Computed values

| Formula | Case | Functional | r_min(P–Zn), charge state q = +1 [angstrom] | r_min(P–Zn), charge state q = -1 [angstrom] |
|---|---|---|---|---|
| TeZn | Pᵢ | HSE06 hybrid DFT | 2.25 | 2.25 |